Compound & Symmetry & Method & Result \\
\hline
Mg$_{13}$Ga$_{16}$ & I$\bar{4}$3m & DFT-r2SCAN & Im ε$_{inter}$ at ħω = 0.5 eV 178; Im ε$_{inter}$ at ħω = 0.75 eV 136; Im ε$_{inter}$ at ħω = 1 eV 101; Im ε$_{inter}$ at ħω = 1.25 eV 88; Im ε$_{inter}$ at ħω = 1.5 eV 66; Im ε$_{inter}$ at ħω = 2 eV 34 \\
Ba2Rh2In3 & C2/m & DFT-r2SCAN & Im ε$_{inter}$ at ħω = 3 eV 10; Im ε$_{inter}$ at ħω = 5 eV 5.2 \\
ScMgIr & I4mm & DFT-r2SCAN & Im ε$_{inter}$ at ħω = 3 eV 14; Im ε$_{inter}$ at ħω = 5 eV 8.8 \\
Co7Ni9 & Pm-3m & DFT-r2SCAN & Im ε$_{inter}$ at ħω = 3 eV 11; Im ε$_{inter}$ at ħω = 5 eV 4.9 \\
MgPt$_{3}$B & R$\bar{3}$m & DFT-r2SCAN & Im ε$_{inter}$ at ħω = 0.5 eV 53; Im ε$_{inter}$ at ħω = 0.75 eV 35; Im ε$_{inter}$ at ħω = 1 eV 24; Im ε$_{inter}$ at ħω = 1.25 eV 22; Im ε$_{inter}$ at ħω = 1.5 eV 22; Im ε$_{inter}$ at ħω = 2 eV 20 \\
BaPF & Cmcm & DFT-r2SCAN & Im ε$_{inter}$ at ħω = 3 eV 1.6; Im ε$_{inter}$ at ħω = 5 eV 4.6 \\
HfZrBiP & P$\bar{3}$m1 & DFT-r2SCAN & Im ε$_{inter}$ at ħω = 0.5 eV 54; Im ε$_{inter}$ at ħω = 0.75 eV 44; Im ε$_{inter}$ at ħω = 1 eV 34; Im ε$_{inter}$ at ħω = 1.25 eV 28; Im ε$_{inter}$ at ħω = 1.5 eV 22; Im ε$_{inter}$ at ħω = 2 eV 17 \\
Sc$_{6}$NiRu & I4/mmm & DFT-r2SCAN & Im ε$_{inter}$ at ħω = 0.5 eV 63; Im ε$_{inter}$ at ħω = 0.75 eV 41; Im ε$_{inter}$ at ħω = 1 eV 32; Im ε$_{inter}$ at ħω = 1.25 eV 23; Im ε$_{inter}$ at ħω = 1.5 eV 17; Im ε$_{inter}$ at ħω = 2 eV 13 \\
Ag9Ga2Sn & P4/mmm & DFT-r2SCAN & Im ε$_{inter}$ at ħω = 0.5 eV 86; Im ε$_{inter}$ at ħω = 0.75 eV 34; Im ε$_{inter}$ at ħω = 1 eV 37; Im ε$_{inter}$ at ħω = 1.25 eV 24; Im ε$_{inter}$ at ħω = 1.5 eV 12; Im ε$_{inter}$ at ħω = 2 eV 4.3 \\
Y$_{2}$Pd$_{3}$Au$_{3}$ & R32 & DFT-r2SCAN & Im ε$_{inter}$ at ħω = 3 eV 12; Im ε$_{inter}$ at ħω = 5 eV 8.7 \\
Ni3Ge4 & C2/m & DFT-r2SCAN & Im ε$_{inter}$ at ħω = 3 eV 15; Im ε$_{inter}$ at ħω = 5 eV 12 \\
BaAu$_{2}$SnSb & I$\bar{4}$m2 & r2SCAN+rVV10 & Im ε$_{inter}$ at ħω = 3 eV 11; Im ε$_{inter}$ at ħω = 5 eV 5.9 \\
HfNiZn$_{11}$ & C2/m & DFT-r2SCAN & Im ε$_{inter}$ at ħω = 3 eV 23; Im ε$_{inter}$ at ħω = 5 eV 7.4 \\
Ti$_{2}$Pd$_{2}$Cu$_{2}$InAl & P$\bar{4}$m2 & DFT-r2SCAN & Im ε$_{inter}$ at ħω = 3 eV 14; Im ε$_{inter}$ at ħω = 5 eV 11 \\
LaSc5Sb6 & C2/m & r2SCAN+rVV10 & Im ε$_{inter}$ at ħω = 3 eV 13; Im ε$_{inter}$ at ħω = 5 eV 8.5 \\
Y$_{2}$RuIn$_{8}$ & P4/mmm & DFT-r2SCAN & Im ε$_{inter}$ at ħω = 3 eV 12; Im ε$_{inter}$ at ħω = 5 eV 7.8 \\
Pd$_{8}$Pt$_{2}$Sn & C2/m & DFT-r2SCAN & Im ε$_{inter}$ at ħω = 0.5 eV 143; Im ε$_{inter}$ at ħω = 0.75 eV 81; Im ε$_{inter}$ at ħω = 1 eV 54; Im ε$_{inter}$ at ħω = 1.25 eV 38; Im ε$_{inter}$ at ħω = 1.5 eV 29; Im ε$_{inter}$ at ħω = 2 eV 18 \\
Zr$_{6}$AgIn$_{5}$ & Cmmm & DFT-r2SCAN & Im ε$_{inter}$ at ħω = 0.5 eV 57; Im ε$_{inter}$ at ħω = 0.75 eV 33; Im ε$_{inter}$ at ħω = 1 eV 27; Im ε$_{inter}$ at ħω = 1.25 eV 19; Im ε$_{inter}$ at ħω = 1.5 eV 17; Im ε$_{inter}$ at ħω = 2 eV 14 \\
Sr$_{3}$Ag$_{2}$Bi$_{4}$ & C2/m & r2SCAN+rVV10 & Im ε$_{inter}$ at ħω = 0.5 eV 42; Im ε$_{inter}$ at ħω = 0.75 eV 36; Im ε$_{inter}$ at ħω = 1 eV 27; Im ε$_{inter}$ at ħω = 1.25 eV 19; Im ε$_{inter}$ at ħω = 1.5 eV 12; Im ε$_{inter}$ at ħω = 2 eV 11 \\
HoB6 & Pm-3m & DFT-r2SCAN & Im ε$_{inter}$ at ħω = 0.5 eV 7.1; Im ε$_{inter}$ at ħω = 0.75 eV 2.1; Im ε$_{inter}$ at ħω = 1 eV 0.86; Im ε$_{inter}$ at ħω = 1.25 eV 0.50; Im ε$_{inter}$ at ħω = 1.5 eV 0.46; Im ε$_{inter}$ at ħω = 2 eV 0.48 \\
ReCl$_{6}$ & R$\bar{3}$ & r2SCAN+rVV10 & Im ε$_{inter}$ at ħω = 0.5 eV 8.5; Im ε$_{inter}$ at ħω = 0.75 eV 0.56; Im ε$_{inter}$ at ħω = 1 eV 0.05; Im ε$_{inter}$ at ħω = 1.25 eV 3.2; Im ε$_{inter}$ at ħω = 1.5 eV 5.2; Im ε$_{inter}$ at ħω = 2 eV 9.4 \\
Cu$_{3}$Zn & Pmmn & DFT-r2SCAN & Im ε$_{inter}$ at ħω = 3 eV 5.7; Im ε$_{inter}$ at ħω = 5 eV 6.5 \\
ScPd3 & P63/mmc & DFT-r2SCAN & Im ε$_{inter}$ at ħω = 0.5 eV 38; Im ε$_{inter}$ at ħω = 0.75 eV 28; Im ε$_{inter}$ at ħω = 1 eV 30; Im ε$_{inter}$ at ħω = 1.25 eV 21; Im ε$_{inter}$ at ħω = 1.5 eV 16; Im ε$_{inter}$ at ħω = 2 eV 22 \\
ZrCoRhAl & F$\bar{4}$3m & DFT-r2SCAN & Im ε$_{inter}$ at ħω = 0.5 eV 38; Im ε$_{inter}$ at ħω = 0.75 eV 29; Im ε$_{inter}$ at ħω = 1 eV 15; Im ε$_{inter}$ at ħω = 1.25 eV 13; Im ε$_{inter}$ at ħω = 1.5 eV 13; Im ε$_{inter}$ at ħω = 2 eV 16 \\